zinc blende SiGe | HSE | calculated smallest direct gap: 2.282 eV
tin diselenide, sheet, in-plane ε$_{xx}$ = ε$_{yy}$ = +2.4% | GLLB-SC | calculated smallest direct gap: 1.923 eV
Sn3SiO8 (space group R-3), +0.8% biaxial strain in the (0001) plane | HSE06@PBE | calculated smallest direct gap: 2.904 eV
In2SeS, sheet | SCAN | calculated smallest direct gap: 2.110 eV
Mg$_{2}$SnGeN$_{4}$ (space group Pc, #7) | HSE06@PBE | calculated smallest direct gap: 3.001 eV
NaLiGa$_{2}$Se$_{4}$ (space group C222$_{1}$, #20) | HSE06@PBE | calculated smallest direct gap: 2.821 eV
V$_{3}$Co$_{3}$SnGeSi$_{2}$ (space group Pm, #6) | DFT-LDA (remark: doubtful: the gap is so narrow that the bands may be crossed or inverted) | calculated smallest direct gap: 0.209 eV
BaZnSeTe (space group R3m, #160) | HSE06@PBE | calculated smallest direct gap: 1.733 eV